Computed values

orthorhombic Mn2FeSb2 [Ibam]
functional: DFT-r2SCAN
maximum local magnetic moment: 4.21 Bohr magnetons
spontaneous magnetization: 0.68 T
absolute DOS spin polarization at EF: 72 %
min(E_non-FM) − EFM: -98 meV per magnetic atom

tetragonal UPd2Al2 [P4/nmm]
functional: DFT-r2SCAN
maximum local magnetic moment: 2.64 Bohr magnetons
spontaneous magnetization: 0.00 T
absolute DOS spin polarization at EF: 0.0 %
min(E_non-FM) − EFM: -82 meV per magnetic atom

rhombohedral ZnMn4S5 [R3m]
functional: r2SCAN+rVV10
maximum local magnetic moment: 4.11 Bohr magnetons
min(E_non-FM) − EFM: -181 meV per magnetic atom

cubic BaFe2O4 (barium monoferrite) [F-43m]
functional: r2SCAN+U
maximum local magnetic moment: 3.62 Bohr magnetons
spontaneous magnetization: 0.00 T
min(E_non-FM) − EFM: -453.4 meV per magnetic atom
experiment: BaFe2O4 (Cmc21): ordered moment 4.58 μB (for Fe)

monoclinic LaNi8 [C2/m]
functional: DFT-r2SCAN
maximum local magnetic moment: 0.68 Bohr magnetons
spontaneous magnetization: 0.40 T
absolute DOS spin polarization at EF: 62 %
min(E_non-FM) − EFM: 12 meV per magnetic atom

monoclinic SrCu2Mn2S4 [P2/m]
functional: DFT-r2SCAN
maximum local magnetic moment: 3.81 Bohr magnetons
spontaneous magnetization: 0.00 T
min(E_non-FM) − EFM: -352 meV per magnetic atom

Mn3Fe3BP2 [P-62m]
functional: DFT-r2SCAN
maximum local magnetic moment: 2.95 Bohr magnetons
spontaneous magnetization: 1.72 T
absolute DOS spin polarization at EF: 48 %
min(E_non-FM) − EFM: 35.7 meV per magnetic atom

orthorhombic Co3OCl4 [I2_12_12_1]
functional: r2SCAN+U
maximum local magnetic moment: 2.47 Bohr magnetons
spontaneous magnetization: 0.00 T
min(E_non-FM) − EFM: -41 meV per magnetic atom

PbNi3Mn4O12 [Im-3]
functional: DFT-r2SCAN
maximum local magnetic moment: 2.47 Bohr magnetons

hexagonal La5FeGe3 [P6_3/mcm]
functional: DFT-r2SCAN
maximum local magnetic moment: 2.44 Bohr magnetons
spontaneous magnetization: 0.05 T
absolute DOS spin polarization at EF: 80 %
min(E_non-FM) − EFM: 90 meV per magnetic atom

tetragonal LiFeI4 [I-4]
functional: r2SCAN+rVV10
maximum local magnetic moment: 3.71 Bohr magnetons
spontaneous magnetization: 0.00 T
min(E_non-FM) − EFM: -16.3 meV per magnetic atom

trigonal W3Mo2Se6Cl6 [P31m]
functional: r2SCAN+rVV10
maximum local magnetic moment: 2.02 Bohr magnetons
spontaneous magnetization: 0.19 T

orthorhombic CoSbO4 [F222]
functional: r2SCAN+U
maximum local magnetic moment: 2.99 Bohr magnetons
spontaneous magnetization: 0.00 T
min(E_non-FM) − EFM: -167.4 meV per magnetic atom

BeNiAlN2 [R3m]
functional: DFT-PBE
maximum local magnetic moment: 0.33 Bohr magnetons
spontaneous magnetization: 0.10 T
absolute DOS spin polarization at EF: 47 %
min(E_non-FM) − EFM: 1 meV per magnetic atom

MnNi6Ge [P4/mmm]
functional: r2SCAN+rVV10
maximum local magnetic moment: 3.52 Bohr magnetons
spontaneous magnetization: 0.85 T
absolute DOS spin polarization at EF: 31 %
min(E_non-FM) − EFM: 35.1 meV per magnetic atom

cubic Fe3Rh4Sb5 [P-43m]
functional: DFT-r2SCAN
maximum local magnetic moment: 3.44 Bohr magnetons
spontaneous magnetization: 0.59 T
absolute DOS spin polarization at EF: 28 %
min(E_non-FM) − EFM: 101.9 meV per magnetic atom